DFT results

VTaO5 [Pm, no. 6] / GGA-PBEsol / calculated smallest direct gap 1.389 eV
monoclinic Se [P2_1/c, no. 14], (001)-plane biaxial strain: -1.5%, cell clamped out of plane / MACE-MPA-0+D3(BJ) (machine-learned potential) / energy relative to the unstrained cell 1.296 meV/atom / mean in-plane stress, positive in tension -0.464 GPa
TaYBr7Cl [P1, no. 1], (100) biaxial strain, ε = -1.2% / PET-OMat-S+D3(BJ) (machine-learned potential) / volume 32.2 Å³/atom
SnCuAg2 [P3m1, no. 156], pressure: 2 GPa / GGA-PBEsol / volume 17.2 Å³/atom